{"formula": "an interstitial N2 molecule in amorphous In-Ga-Zn oxide (In:Ga:Zn = 2:1:2)", "xc": "HSE06", "remark": "a learned potential made the glass; not checked against measurements; a lower hop is often missed; one hop doesn't show how mobile it is", "standard deviation over sites beside voids of the lowest single-hop barrier (charge 0, N2 moves to another place) [eV]": 0.68}
{"formula": "molecular N2 trapped interstitially in an amorphous In/Ga/Zn oxide, In:Ga:Zn = 10:1:1", "xc": "HSE06", "remark": "a learned potential made the glass; not checked against measurements; a lower hop is often missed; one hop doesn't show how mobile it is", "standard deviation over sites beside voids of the lowest single-hop barrier (charge 0, N2 moves to another place) [eV]": 0.68}
{"formula": "molecular N2 trapped interstitially in an amorphous In/Ga/Zn oxide, In:Ga:Zn = 1:1:2", "xc": "HISS", "remark": "a learned potential made the glass; not checked against measurements; a lower hop is often missed; one hop doesn't show how mobile it is", "standard deviation over sites beside voids of the lowest single-hop barrier (charge 0, N2 moves to another place) [eV]": 0.69}
{"formula": "interstitial molecular N2 in low-density amorphous InGaZnO4 (ρ = 5.53 g/cm³)", "xc": "HISS", "remark": "a learned potential made the glass; not checked against measurements; a lower hop is often missed; one hop doesn't show how mobile it is", "standard deviation over sites beside voids of the lowest single-hop barrier (charge 0, N2 moves to another place) [eV]": 1.19}